DFT results

Al2 Co3 Zn1 (P4/mmm, tetragonal), on the lattice of MgCo3Al2 by AM05 => electronic density of states near the Fermi level (within about 0.2 eV) 0.438 states/eV per atom
GaBP2 (P3m1) by PET-OMAD-S (machine-learned potential) => atomic volume 15.5 Å^3/atom